Gd3CuGeS7 (P63): calculated and measured properties

Lattice constant c: calculated: PBE+U 5.848 Å | experiment: 5.759 Å (hexagonal)
Density: calculated: DFT-r2SCAN 5.53 g/cm³ | experiment: 5.6055 g/cm³ (hexagonal, calculated from X-ray cell)
Lattice constant a: calculated: PBE+U 10.01 Å | experiment: 9.943 Å (hexagonal)